Simulation summary

crystal; space group; system; functional; remark; result
NiCuSi; F-43m; (110) surface, 5.7 Å film; revPBE; -; surface formation energy 1.37 J m-2
Ba3SrO2I4; Cm; -; PBE+D3; doubtful: it includes the strain energy of another functional's geometry; ΔHf -2.38 eV per atom
Si5CGe4; R3m; (11-20) surface, 5.6 Å film; PBEsol; -; average DOS within approximately ±0.2 eV of the Fermi level 0.324 states/eV per atom
VTaC2; P4/mmm; -; PBE; -; "elastic stiffness constant C13 117.1 GPa; elastic stiffness constant C33 686.7 GPa; elastic stiffness constant C44 180.8 GPa; Poisson's ratio from the Hill-averaged bulk and shear moduli 0.217; longitudinal sound velocity vl (polycrystalline) 7.579 km s⁻¹; aggregate shear-wave velocity VS 4.557 km s⁻¹"
MgIrAl2; Fm-3m; Ag atom occupying a Mg lattice site (AgMg), substituted fraction x = 1/8; LDA; -; average DOS within approximately ±0.4 eV of the Fermi level 0.260 states/eV per atom
luzonite-type AlGa3As4; -; neutral H interstitial (H_i), vs. pure elements, 64 atoms/cell; r2SCAN; doubtful; defect formation enthalpy ΔHf 1.96 eV
β-potassium bismuth sulfide(11-20); -; 8.3 Å thick film; PBEsol+D3(BJ); -; E_vac − E_CBM 2.46 eV
arsenic triiodide (AsI3); R-3; -; PBE+D3(BJ); -; conduction-band effective mass 0.47 m_e
hexagonal cesium magnesium chloride(11-20); P63/mmc; 14.9 Å thick film; PBEsol; doubtful: it includes the strain energy of another functional's geometry; surface formation energy 0.20 J m-2
WC-type CrC; P-6m2; (11-20) surface, 6.7 Å film; PBEsol; doubtful; vacuum work function 4.35 eV
HfMoCN; P3m1; -; PBE; -; "elastic stiffness constant C13 108.6 GPa; elastic stiffness constant C33 729.1 GPa; elastic stiffness constant C44 135.6 GPa; Poisson's ratio from the Hill-averaged bulk and shear moduli 0.250; longitudinal sound velocity vl (polycrystalline) 6.722 km s⁻¹; aggregate shear-wave velocity VS 3.879 km s⁻¹"
Ga2TeSe; P-6m2; Sb atom occupying a Te lattice site (SbTe), substituted fraction x = 1/8; LDA; doubtful; "net magnetic moment of the simulation cell (spin only) 0.000 Bohr magnetons; largest local magnetic moment (spin contribution) 0.000 Bohr magnetons"